Computed values

| Crystal | Space group | Case | Method | Result |
|---|---|---|---|---|
| AlCHfNb | P-3m1 | - | GGA-PBEsol | a-axis length 3.172 Å; cell parameter along the c axis 14.06 Å |
| ordered Sr0.5Ca0.5TiO3 | I-42m | Cl on the O site (ClO) (site 2 of 2), x_Cl = 8.33% | GGA-PBEsol | a-axis length 5.421 Å; cell parameter along the c axis 8.274 Å; mean distance between the dopant and its 2 nearest neighbours 2.305 Å; ΔV_atom/V_atom 6.223 % |